| Crystal | Space group | Case | Method | Remark | Result |
|---|---|---|---|---|---|
| Si0.5Ge0.5(100)-(2×1), with one Cl on each dimer atom | - | etch step (*Si)GeCl3 → *SiCl + GeCl2(g) (GeCl2 leaving; once the site has reacted with 2 Cl2), at a site where one Ge atom starts bonded to Cl at 2.17, Cl at 2.17, Cl at 2.17, Si at 2.52 Å, 1.22 nm² cell | r²SCAN+rVV10 | includes the strain of a crowded layer; one random arrangement of the alloy | zero-point correction to the activation barrier (from an intermediate) -0.02 eV; ZPVE correction to the reaction energy to the isolated products -0.03 eV |
| gas-phase abstraction pathway from WF5 + H to WF4 + HF | - | - | ωB97X-D3(BJ) | - | Hirshfeld charge of W in the first product 0.69 e; interatomic distance R(H-F) of the newly created bond in the second product 0.93 Å; H–F Mayer bond order in the second product (new bond) 0.97 |
| amorphous In-Ga-Zn-O (In:Ga:Zn = 3:1:2) | - | O atom (neighbours Ga at 1.82 Å (which has 4 O), Zn at 1.93 Å (4 O), Zn at 1.97 Å (4 O); 3.84 Å from the defect) at an O vacancy holding one H (charge -1; as H on metal; the missing O was bonded to 2 In and 1 Ga; nearest metals Ga at 1.8 Å, In at 2.2 Å, In at 2.4 Å, Ga at 3.4 Å and Zn at 3.5 Å) | r2SCAN | not checked against measurements; a learned potential made the glass; it may ionize in a larger cell; metals trap two of the electrons, and in HSE06 such forms are almost never as stable as charge +1; without the cell's charged background, about 0.2 eV higher per unit of positive charge; with the core hole its sign may differ | initial-state chemical shift of the O 1s binding energy from its mean in the defect-free film -0.08 eV; defect-induced initial-state shift in the O 1s binding energy of the same atom -1.04 eV |
| wurtzite GaN | P63mc | vacancy of Ga, charge -2, spin 1/2, about Cs symmetry, nucleus: Ga with 4 N at 1.85 to 1.98 Å, 3.86 Å from the atom with the most spin, mean of 2 alike | PBEsol on HSE06 geometries | the isotropic part lacks core polarization | gallium-69 contact hyperfine constant -14.1 MHz; b(⁶⁹Ga) (axial hf term, A∥ = a + 2b) 0.08 MHz |
| an interstitial O2 molecule in amorphous In-Zn oxide (In:Zn = 1:2) | - | at a site beside a void where it rests at charge -1 as a superoxide ion, with O bonded to Zn at 2.08 Å, Zn at 2.15 Å, Zn at 2.49 Å, and O bonded to In at 2.22 Å, In at 2.47 Å | HISS | a learned potential made the glass; not checked against measurements, and a related check on crystals missed; one site in one model; includes a lasting rearrangement of the glass | (−1/−2) double acceptor level below the conduction band 0.82 eV |
| polar orthorhombic (Pca21) Hf0.5Zr0.5O2 with Mg on 3.12% of the cation sites and compensating vacancies on 1.56% of the O sites | - | clamped to the polar phase's (111) plane at -3% biaxial strain, in its own lowest orientation, one quasi-random Zr16Hf15MgO63 cell | r²SCAN+rVV10 | - | effective coordination number of O 3.4; average bond length of O 2.113 Å |
| surface-hydroxylated m-ZrO2(-111) (4.5 OH_br/nm²) | - | surface O atom (bonded to 2 H and Zr; donating an H bond to S; 0.5 Å above the adsorbate-free surface's top heavy atom) beside reacted MeSH (split into CH3S (on Zr) and H (on O)), coverage 0.75 per nm² | r²SCAN ΔSCF on r²SCAN+rVV10 geometries | its lab check passed, but had no case like this; other products may be lower | O 1s core-electron binding energy (CEBE) from the adsorbate-free substrate's vacuum level on a scale anchored to one measured line 537.84 eV; O 1s BE shift from the substrate signal 3.18 eV; initial-state term of ΔE_B(O 1s) relative to the substrate line 1.60 eV; final-state component of the O 1s CLS (referenced to the substrate line) 1.58 eV |
| amorphous In-Ga mixed oxide with a molar In-to-Ga ratio of 1:1 | - | O atom (of a hydroxyl; neighbours Ga at 1.94 Å (which has 5 O), In at 2.18 Å (6 O), In at 2.54 Å (6 O); H at 1.022 Å; 1.02 Å from the defect) at interstitial H (charge +1; as a hydroxyl; nearest metals Ga at 2.4 Å, Ga at 2.5 Å, In at 2.5 Å, In at 2.6 Å and Ga at 3.1 Å) | HSE06 on r²SCAN geometries | such values missed their lab check; a learned potential made the glass | ¹⁷O quadrupolar coupling constant C_Q -3.46 MHz; electric-field-gradient (EFG) asymmetry η 0.35 |
| Mo(110)-(2×1) with 0.5 ML of O in threefold hollow sites | - | N atom (in H3N2; bonded to 2 H and N, and to Mo of the surface) of the adsorbed product of the step N2H4 → NHNH2* + H* (N2H4 dissociates at a bond to H), coverage 0.89 per nm² | r²SCAN ΔSCF on r²SCAN+rVV10 geometries | not checked against measurements; the product may have lower forms | vacuum-referenced N 1s binding-energy shift (work function of the adsorbate-free surface added) vs. gas-phase N2H4 (N bonded to 2 H and N) -0.25 eV; ΔBE_initial(N 1s) vs N bonded to 2 H and N in gas-phase N2H4 (adsorbate-free surface WF added) 3.14 eV; final-state effect on the nitrogen 1s core-level shift from nitrogen bonded to 2 H and another N in an isolated N2H4 molecule after vacuum-level alignment with the adsorbate-free surface's work function -3.39 eV |
| non-crystalline InGaZnO4 formed by cooling at 3 kelvin per picosecond | - | Ga atom (neighbours O at 1.80, 1.84 and 1.93 Å; H at 1.65 Å; nearest metal Zn at 3.05 Å; 1.65 Å from the defect) at an O vacancy holding one H (charge +1; as H on metal; the missing O was bonded to 1 In, 1 Ga and 2 Zn; nearest metals Ga at 1.9 Å, Zn at 2.1 Å, Zn at 2.5 Å, In at 2.6 Å and Ga at 3.5 Å) | r2SCAN | such values missed their lab check; a learned potential made the glass | ⁷¹Ga quadrupolar coupling constant C_Q -16.0 MHz; electric-field-gradient (EFG) asymmetry η 0.17 |
| Pca2₁ Hf0.5Zr0.5O2 with 6.25% Si on the cation sites | - | (111) film at -2% biaxial strain, one quasi-random Hf15Zr15Si2O64 cell, uniform polarization reversal through the tetragonal structure | r²SCAN+rVV10 | not checked against measurements; the path passes a structure below both polar states; the tetragonal structure is distorted | barrier height for polarization switching 9.4 meV per formula unit |
| reaction MoFCl3(g) + e⁻ → MoCl3⁺(g) + F(g) + 2e⁻ | - | - | PBE0-D3(BJ)//ωB97X-D3(BJ) | not checked against measurements | thermodynamic threshold energy at 0 K 13.53 eV |
| Ge(100)-(2×1) with one OH and one H per dimer, all OH on the same side of the dimer row | - | reaction O-H* + SiH3(NiPr2) → O-SiH3* + HNiPr2 (first ligand exchange), 1.28 nm² cell | HSE06-D3(BJ)//r²SCAN+rVV10 | not checked against measurements | reactant adsorption energy (negative if bound) -0.76 eV; energy change on going from the separated reactants to the separated products -0.73 eV; reaction energy at the most stable site found, from separated reactants to separated products -0.81 eV |
| clean (100)-oriented TiN surface | - | reaction Ru(tmm)(CO)3 → Ru(tmm)(CO)2* + CO* (Ru(tmm)(CO)3 = tricarbonyl(trimethylenemethane)ruthenium) at a full inhibitor layer of trimethoxy(propyl)silane (bound by Si(nPr)(OMe)3 → SiC5H13O2* + CH3O*; 1.7 per nm²), less one molecule per cell,, 1.78 nm² cell | r²SCAN+rVV10 | not checked against measurements | apparent activation energy relative to the separated reactants -0.67 eV; E_a from the adsorbed state 1.02 eV; shift of the transition-state energy by the inhibitor, inhibited less uninhibited surface, each at its best site 0.10 eV; final-state energy with products adsorbed, relative to reactants at infinite separation -0.99 eV |
| an isolated pair of neutral Mg and I atoms | - | lowest electronic state found, classical scattering by the repulsive part of the potential, by centre-of-mass energy | scalar-relativistic Hartree-Fock | not checked against measurements | momentum-transfer cross section at 100 eV 4.04 Å²; momentum-transfer cross section at 300 eV 2.35 Å²; momentum-transfer cross section at 1000 eV 1.18 Å²; momentum-transfer cross section at 3000 eV 0.552 Å² |
| amorphous Ga-Zn mixed oxide with a molar Ga-to-Zn ratio of 1:1 | - | O atom (bonded to 2 Ga and 2 Zn at 1.84 to 2.18 Å), defect-free, quenched sample 2 | HSE06 on r²SCAN geometries | such values missed their lab check; a learned potential made the glass | ¹⁷O quadrupolar coupling constant C_Q 3.54 MHz |